reaction Ir(hfac)(CO)2* + O* → Ir(hfac)(CO)* + CO2* on Ir(111) precovered with 5.0 O per nm², 1.61 nm² cell, hfac: hexafluoroacetylacetonate by rev-vdW-DF2 (remark: the barrier may be far too high, as the path may not begin at the reactant's lowest pose; the barrier may be too low, as DFT didn't follow the whole path; DFT didn't follow the whole path) → d(Ir–C) at the transition state for the bond being cleaved 2.69 angstrom, d(C–O) at the transition state for the incipient bond 1.90 angstrom, absolute value of the transition-state imaginary frequency, frozen slab 406 cm-1, q<sub>ads</sub>(TS), net Bader charge -0.75 e, ZPVE correction to the forward barrier height -0.03 eV